Calculations on Co2Fe5Pd in I-4m2 with PBEsol+DMFT (remark: doubtful: the cells may differ in a second way, such as a distortion that only some of them made, so their differences needn't come from the stated change) yield a largest persistent d-electron local moment in the paramagnet of 2.314 Bohr magnetons and a largest unscreened (instantaneous) d-shell local moment of 2.626 Bohr magnetons.
With PBEsol+DMFT, we obtain for C5H10N2NiO8 in P-1 (at 2 GPa) a largest persistent d-electron local moment in the paramagnet of 1.856 Bohr magnetons and a largest unscreened (instantaneous) d-shell local moment of 1.896 Bohr magnetons.
With PBEsol+DMFT, we obtain for NbTaW4 in C2/m a largest persistent d-electron local moment in the paramagnet of 0.068 Bohr magnetons, a largest unscreened (instantaneous) d-shell local moment of 1.705 Bohr magnetons and a quasiparticle mass renormalization of 1.014.
Calculations on Al7Co2Mn2 in C2/m with PBEsol+DMFT yield a largest persistent d-electron local moment in the paramagnet of 1.634 Bohr magnetons and a largest unscreened (instantaneous) d-shell local moment of 2.428 Bohr magnetons.
With PBEsol+DMFT, we obtain for In3Ni3Pd2 in P-62m a largest persistent d-electron local moment in the paramagnet of 0.127 Bohr magnetons, a largest unscreened (instantaneous) d-shell local moment of 0.981 Bohr magnetons and a quasiparticle mass renormalization of 1.472.
With PBEsol+DMFT, we obtain for CoFeIr8 in Cmmm a largest persistent d-electron local moment in the paramagnet of 2.039 Bohr magnetons and a largest unscreened (instantaneous) d-shell local moment of 2.486 Bohr magnetons.
With PBEsol+DMFT, we obtain for S3V in Cmcm (at 1 GPa) a largest persistent d-electron local moment in the paramagnet of 0.050 Bohr magnetons, a largest unscreened (instantaneous) d-shell local moment of 1.742 Bohr magnetons and a quasiparticle mass renormalization of 1.065.
With PBEsol+DMFT, we obtain for VAl8 in I4/mmm a largest persistent d-electron local moment in the paramagnet of 0.984 Bohr magnetons, a largest unscreened (instantaneous) d-shell local moment of 2.146 Bohr magnetons and a quasiparticle mass renormalization of 1.475.
Calculations on Hf6TiMnPd4 in I4mm with PBEsol+DMFT (remark: not the ground state) yield a largest persistent d-electron local moment in the paramagnet of 2.952 Bohr magnetons and a largest unscreened (instantaneous) d-shell local moment of 3.281 Bohr magnetons.
With PBEsol+DMFT, we obtain for MnSn2Te4 in R-3m a largest persistent d-electron local moment in the paramagnet of 3.937 Bohr magnetons and a largest unscreened (instantaneous) d-shell local moment of 4.033 Bohr magnetons.
With PBEsol+DMFT, we obtain for Mg2Nb2Sc in I4/mmm a largest persistent d-electron local moment in the paramagnet of 0.170 Bohr magnetons, a largest unscreened (instantaneous) d-shell local moment of 1.805 Bohr magnetons and a quasiparticle mass renormalization of 1.108.
Calculations on CaMn2P2 in I4/mmm (-0.5% biaxial strain in the (001) plane) with PBEsol+DMFT yield a largest persistent d-electron local moment in the paramagnet of 1.022 Bohr magnetons, a largest unscreened (instantaneous) d-shell local moment of 2.119 Bohr magnetons and a quasiparticle mass renormalization of 2.409.
With PBEsol+DMFT, we obtain for Co3Cu4 in R3m a largest persistent d-electron local moment in the paramagnet of 0.852 Bohr magnetons, a largest unscreened (instantaneous) d-shell local moment of 1.620 Bohr magnetons and a quasiparticle mass renormalization of 2.272.
With PBEsol+DMFT, we obtain for Ta4V3W in P4/mmm a largest persistent d-electron local moment in the paramagnet of 0.501 Bohr magnetons, a largest unscreened (instantaneous) d-shell local moment of 1.920 Bohr magnetons and a quasiparticle mass renormalization of 1.269.
With PBEsol+DMFT, we obtain for Ti3Cu5 in P4/mmm a largest persistent d-electron local moment in the paramagnet of 0.388 Bohr magnetons, a largest unscreened (instantaneous) d-shell local moment of 1.700 Bohr magnetons and a quasiparticle mass renormalization of 1.392.
With PBEsol+DMFT, we obtain for MnPd4Pt in C2/m (+3% biaxial strain in the (001) plane) a largest persistent d-electron local moment in the paramagnet of 4.112 Bohr magnetons and a largest unscreened (instantaneous) d-shell local moment of 4.187 Bohr magnetons.